DFT results

At the r²SCAN level, a neutral Al-on-In antisite (site 1 of 2) in ScIn2Al3N6 (Cm) (36-atom cell) shows a mean outward relaxation of the nearest neighbours around the defect of -0.206 Å and a maximum host-atom displacement of 0.218 Å.

According to r²SCAN, a Sb atom occupying a Cd lattice site (Sb(Cd)) in cadmium thiochromite (CdCr₂S₄) (I4₁/amd) (substituted fraction x = 1/4) has a net magnetic moment of the simulation cell (spin only) of 25 Bohr magnetons and a largest single-site spin moment (m_max) of 3.189 Bohr magnetons.

According to vdW-DF2, Pt3Si (C2/m) has a density of electronic states g(E) within roughly 0.2 eV on either side of the Fermi level of 0.210 states/eV per atom.

According to r²SCAN+SOC, Al3 Pt2 Sr2 (C2/m) has a density of electronic states g(E) within roughly 0.2 eV on either side of the Fermi level of 0.379 states/eV per atom.